Calculated properties

When CaCu5-type LaCu5 [P6/mmm] is calculated with WC, the calculated band gap is 0.00 eV. Measurements on it find a band gap of 0 eV (Haucke compound, a metal, no gap).
We ran DFT-PBE on CsB2C6 [Amm2] (-1.6% axial strain in the [010] direction) and found that its uniaxial stress (+ tensile, − compressive) is -3.415 GPa.
When CuAu-ordered CuInS2 (at 2 GPa) is calculated with PET-MAD-S 1.6 (machine-learned potential), the elastic tensor component C44 is 31.75 GPa, the isotropic Poisson ratio (VRH) is 0.373, the polycrystalline longitudinal sound velocity is 4.758 km s⁻¹, the polycrystalline shear wave velocity is 2.141 km s⁻¹ and the elastic Debye temperature θD is 262.0 K. In the lab, CuInS2 (I-42d) at ambient pressure shows a Debye temperature of 273 K (T -> 0 K).
We ran PBE+U on SrNi3Si4O12 [C2] and found that its formation energy is -2.67 eV/atom.
When Cu3Ni [I4/mmm] (-2% uniaxial strain along [100]) is calculated with MEAM (force field), the total energy per atom referenced to zero strain is 1.288 meV/atom and the uniaxial stress (+ tensile, − compressive) is -1.744 GPa.
We ran DFT-PBE on zirconium cobalt boride (ZrCo3B4) [P63/m] and found that its formation energy is -0.46 eV/atom.
We ran PET-OMAD-S (machine-learned potential) on VSi5C6 [P-4m2] (+1.5% axial strain in the [001] direction) and found that its volume is 10.6 A^3/atom.
We ran DFT-PBEsol on MgScTe2I [I-4m2] (remark: doubtful) and found that its ε∞ (isotropic average) is 6.974 and its directionally averaged long-wavelength refractive index is 2.641.
We ran PBEsol+SOC on lead germanide (PbGe9) [Imm2] (-3% axial strain in the [100] direction) and found that its DOS within ~0.2 eV of EF is 0.089 states/eV per atom.
When magnesium cobalt nickel carbide (MgCoNi2C) [P4/mmm] (strained +1.5% in shear between [100] and [001]) is calculated with SevenNet-0 (machine-learned potential), the total energy per atom referenced to zero strain is 0.170 meV/atom and the shear stress component is 0.330 GPa.
We ran MACE-MPA-0 (machine-learned potential) on AgPt2BiO4 [I4/mmm] and found that its formation energy is -0.53 eV/atom.
When Ti3W2Al11 [P4mm] (-1.6% uniaxial strain along [110]) is calculated with DFT-PBEsol, the mean transverse strain ε_trans is 0.261 %.
We ran HSE06@PBE on ordered Mg0.2Cd0.8O [I-4] and found that its calculated smallest valence-to-conduction band gap at the same k-point is 1.558 eV.
When TiPdZn2 [P4/mmm] is calculated with SevenNet-0 (machine-learned potential) (remark: doubtful: it relaxed to a cell whose proportions differ from the given one's by over 8%), the bulk modulus B0 is 137 GPa.
We ran DFT-r2SCAN on ordered RuGe0.5Si0.5 [P21] and found that its frequency of the lowest Γ-point optical mode (negative values denote imaginary frequencies) is 138.9 1/cm.
We ran PET-OMAD-S (machine-learned potential) on indium sodium oxide (InNaO) [P4/mmm] (-1% (001) biaxial strain) and found that its volume is 16.4 A^3/atom.
When Al2Ga4P3As3 [P1] (-3% uniaxial strain along [010], other dimensions held) is calculated with PBEsol+D3(BJ), the calculated smallest valence-to-conduction band gap at the same k-point is 1.389 eV.
We ran DFT (LDA) on V2Al5 [P4/mbm] (+1% uniaxial strain along [100], other dimensions held) and found that its DOS within ~0.4 eV of EF is 0.615 states/eV per atom.
When a 2D sheet of Bi3AsSe6 (uniaxially strained by +4.8% along a shortest lattice vector, transverse dimensions unchanged) is calculated with DFT-r2SCAN, the calculated smallest valence-to-conduction band gap at the same k-point is 1.146 eV.
When wurtzite BAs [P63mc] is calculated with DFT-PBEsol, the total (electronic + ionic) dielectric constant is 9.8.
When lithium tin tungsten sulfide (Li6SnWS8) [P-42m] is calculated with DFT-PBEsol, the formation energy is -0.83 eV/atom.
When CaSrSn2O6 [Fm-3m] is calculated with MACE-MPA-0 (machine-learned potential), the formation energy is -2.28 eV/atom.
When Bi2TaSbO8 [Cm] (-0.75% biaxial strain in the (010) plane) is calculated with DFT-PBE (remark: doubtful), the hole effective mass mh* harmonically averaged over directions is 1.674 m₀.
We ran MACE-MPA-0 (machine-learned potential) on AsNbO4 [Cmmm] and found that its shear modulus (VRH average) is 64.56 GPa, its E_Hill is 167.4 GPa, its isotropic Poisson ratio (VRH) is 0.297, its polycrystalline longitudinal sound velocity is 6.588 km s⁻¹, its polycrystalline shear wave velocity is 3.543 km s⁻¹ and its elastic Debye temperature θD is 507.8 K.
We ran rigid-ion Morse (force field) on barium zirconium tin oxide (Ba2ZrSnO6) [P4/mmm] (biaxially strained by +1% in the (001) plane, cell otherwise fixed) (remark: without LO-TO splitting) and found that its maximum zone-center phonon frequency (no LO-TO splitting) is 789 1/cm.
When Hg2SeTe [R3m] (+2% uniaxial strain along [0001]) is calculated with DFT-PBE, the volume is 34.0 A^3/atom.
We ran CHGNet 0.3.0 (machine-learned potential) on titanium ruthenium palladium silicide (TiRuPd2Si8) [Cmmm] (at 12 GPa) and found that its volume is 14.4 A^3/atom.
When KYOS [Pmm2] is calculated with DFT-PBEsol (remark: without LO-TO splitting), the maximum zone-center phonon frequency (no LO-TO splitting) is 425 1/cm.
We ran DFT-PBE on cubic ZnTe and found that its a is 6.182 Å, its theoretical density is 5.426 g cm⁻³, its ⟨dNN⟩ is 2.677 Å, its shortest center-to-vertex distance in the Te coordination polyhedron is 2.677 Å and its longest center-to-vertex distance in the Te coordination polyhedron is 2.677 Å. As measured, it has a = 6.09 Å (zincblende, 300 K) and a density of 5.636 g/cm³ (cubic, single crystal, 298 K).
When vanadium cobalt silicide (VCoSi) [F-43m] is calculated with DFT-PBEsol, the electron effective mass is 0.35 m₀.
When CuAu-ordered GaAs0.5Sb0.5 [P-4m2] is calculated with DFT-PBE, the volume is 26.9 A^3/atom.
We ran PBE+rVV10L on spinel ZnAl2S4 (+1.6% axial strain in the [110] direction) and found that its hole effective mass mh* harmonically averaged over directions is 0.626 m₀.